CeRh2Si (Cmcm); DFT-r2SCAN (remark: the magnetic order is undecided); net spin moment: 0.00 μB/atom
CaWO4 (I41/a); r2SCAN+U; net spin moment: 0.00 μB/atom
PrPt (Cmcm); DFT-r2SCAN (remark: 4f moments left out); net spin moment: 0.00 μB/atom
ErNiRh2B (P4/mmm); DFT-r2SCAN (remark: 4f moments left out); net spin moment: 0.00 μB/atom
PtSbTe (P213); DFT-r2SCAN; net spin moment: 0.00 μB/atom
corundum-type chromia; r2SCAN+U; net spin moment: 0.00 μB/atom
Tb4N3 (I4/mmm); DFT-r2SCAN (remark: 4f moments left out); net spin moment: 0.00 μB/atom
BeGaAlTe4 (I-4); DFT-HSE06; net spin moment: 0.00 μB/atom
LaAu11Al (C2/m); DFT-r2SCAN; net spin moment: 0.00 μB/atom
V3N2 (Pmn21); DFT-PBEsol; net spin moment: 0.00 μB/atom
ZnAl (R-3m); r2SCAN+D4; net spin moment: 0.00 μB/atom
W6Ni7 (R-3m); DFT-r2SCAN (remark: the magnetic order is undecided); net spin moment: 0.23 μB/atom
VB2O4 (C2/c); r2SCAN+U; net spin moment: 0.00 μB/atom
Be2GeSiP4 (I-4); r2SCAN+rVV10; net spin moment: 0.00 μB/atom
Mo2TcSe3I (P-1); r2SCAN+rVV10; net spin moment: 0.00 μB/atom